DFT results

Randomly placed Ge atoms on Mo sites in Mo in Im-3m (12.0 per 100 lattice sites) was studied in LDA on PBEsol geometries, where its electronic density of states at the Fermi energy, N(EF) equals 0.60 states/(eV atom).

A self-supporting film (orientation (001), thickness 0.59 nm) of tantalum arsenide in #109 (4 atomic layers, unlike faces with the top one Ta-terminated, with 8.4 O atoms/nm² adsorbed in an ordered layer on the top face) was studied in r²SCAN, where its density of states at the Fermi energy per conductor atom equals 0.316 states/(eV atom).

Randomly distributed substitutional I on Cu sites in copper in #225 (5.8 per 100 lattice sites) was studied in r2SCAN on PBEsol geometries (remark: the lattice partly rebuilt itself on relaxing; a cell changed shape, which a film might not allow; not fully relaxed), where its electronic density of states at the Fermi energy, N(EF) equals 0.27 states/(eV atom).

Within r2SCAN on PBEsol geometries, randomly distributed substitutional Ga on Rh sites in rhodium metal in #225 (2.9 per 100 lattice sites) is found to have an electronic density of states at the Fermi energy, N(EF) of 1.2 states/(eV atom).